Simulation summary

At the r²SCAN level, Zr5BBi3 in P63/mcm shows a DOS at E_F of 0.32 per eV per atom.
At the r2SCAN+U level, Li2CoCr2O6 in C2/m shows a DOS at E_F of 0.22 per eV per atom.
At the r²SCAN level, Cu2O2F in I4/mmm, #139 shows a DOS at E_F of 0.34 per eV per atom.
According to r²SCAN, Y5Ni2Ga in I4/mcm, #140 has a DOS at E_F of 0.93 per eV per atom.
At the r²SCAN level, PtAg in P-6m2 shows a DOS at E_F of 0.39 per eV per atom.
At the r²SCAN level, ScAuGe in P-62m, #189 shows a DOS at E_F of 0.17 per eV per atom.
According to r2SCAN+rVV10, SrPuI4 in C2/m, #12 has a DOS at E_F of 0.099 per eV per atom.
According to r²SCAN, InGa2 in I4/mmm, #139 has a DOS at E_F of 0.38 per eV per atom.
At the r²SCAN level, Hf2Co3Si5 in Cmc21, #36 shows a DOS at E_F of 0.27 per eV per atom.
At the r²SCAN level, HoNi10Si2 in P4/nmm, #129 shows a DOS at E_F of 0.74 per eV per atom.
According to r²SCAN, Nb13Ru3 in Amm2, #38 has a DOS at E_F of 0.62 per eV per atom.
At the r²SCAN level, HfAlB4 in Immm, #71 shows a DOS at E_F of 0.17 per eV per atom.